Calculated properties

Within a collision-limit estimate on CCSD(T)//PBE0-D3(BJ), the gas-phase reaction [LiMe]2 → 2 LiMe (remark: not checked against measurements) is found to have a log10 of an upper bound on the high-pressure rate constant in s⁻¹ (200 °C) of -3.9, a log10 of an upper bound on the high-pressure rate constant in s⁻¹ (300 °C) of -0.3 and a log10 of an upper bound on the high-pressure rate constant in s⁻¹ (400 °C) of 2.2.